First-principles data

compound & case & functional & remark & cluster binding energy per atom with respect to atoms in vacuum (> 0 if bound) [eV] \\
\hline
2-atom antimony cluster adsorbed on the α-cristobalite SiO2(101) surface bearing 2.4 trimethylsiloxy and 2.4 OH groups per nm² & lowest-energy isomer identified, without surface reaction & HSE06+D3(BJ)//r2SCAN+rVV10 & the same calculation in r2SCAN+rVV10 missed its lab check; may include a change of the surface itself; an atom lies within the surface & 1.67 \\
Sn_3 on monolayer h-BN & lowest-energy isomer identified, without surface reaction & rev-vdW-DF2 & the same calculation in r2SCAN+rVV10 missed its lab check; the program warned about an electronic state & 2.04 \\
6-atom Bi nucleus on a substrate-free MoS2 monolayer with one S vacancy for every 16 top S sites & lowest-energy isomer identified, without surface reaction & PBEsol & the same calculation in r2SCAN+rVV10 missed its lab check & 2.74 \\